Calculated properties

Task: estimate the Stillinger-Weber (force field) result for Cd2Hg2STe3 (space group R3m) (remark: without LO-TO splitting).
Answer: top optical phonon 314 cm⁻¹

Task: estimate the SevenNet-l3i5 (machine-learned potential) result for Na2CuAs (space group Cmcm) (+2% uniaxial strain along [001], other dimensions held) (remark: without LO-TO splitting).
Answer: top optical phonon 258 cm⁻¹

Q: What does DFT (PBEsol) give for ordered TlCd0.5Zn0.5F3 (space group P4/mmm) (remark: without LO-TO splitting)?
A: The top optical phonon is 481 cm⁻¹.

Q: What does rVV10 give for ScGeTe3 (space group P-31m) (remark: without LO-TO splitting)?
A: The top optical phonon is 270 cm⁻¹.